First-principles data

[PET-OMAD-S (machine-learned potential)] AlInTiHf in P4mm, V_Al[0], 32-atom supercell, elemental reference states: defect formation energy = 2.79 eV
[hybrid DFT (HSE06)] Y2Pd2Al in P4/mbm, neutral Pd vacancy, 30-atom cell, from the pure elements (remark: doubtful: it includes the strain energy of another functional's geometry): defect formation energy = 1.80 eV
[hybrid DFT (HSE06)] Ga₂PdRhLa in P4/nmm, V_Rh[0], 30-atom supercell, elemental reference states (remark: doubtful: it includes the strain energy of another functional's geometry): defect formation energy = 2.08 eV
[DFT (r2SCAN)] Ga₂In₉Mg in P4/mmm, Arᵢ[0], 24-atom supercell, elemental reference states (remark: doubtful: it includes the strain energy of another functional's geometry): defect formation energy = 1.26 eV